Computed values

Within HSE06, orthorhombic barium zirconium sulfide (BaZrS3) in Cmmm, no. 65 is found to have a volume of 25.4 Å³/atom.

orthorhombic IrAg5 in Cmmm, no. 65 was studied in PBEsol, where its volume equals 16.1 Å³/atom.

trigonal MgZn2Se2Te in P3m1, no. 156 was studied in MS2, where its volume equals 25.8 Å³/atom.

trigonal Mn3Al2Sn in P-3m1, no. 164 was studied in PBEsol, where its volume equals 13.3 Å³/atom.